First-principles data

B2 RuGa, (110) biaxial strain, ε∥ = +2%, ε⊥ = 0 by PET-MAD-S 1.6 (machine-learned potential) (remark: without LO-TO splitting) → top optical phonon 202 cm-1